formula & space group & functional & shear modulus [GPa] & Young's modulus [GPa] & Poisson ratio & density [g/cm³] & hydrostatic bulk modulus [GPa] & universal anisotropy index \\
\hline
PN4H8Cl & Pbcn & r²SCAN+rVV10 & 7.6 & 20.0 & 0.31 & 1.59 & 13.3 & 3.4 \\
Ti3O & P312 & r2SCAN & 75.5 & 197 & 0.30 & 4.90 & 166 & 1.6 \\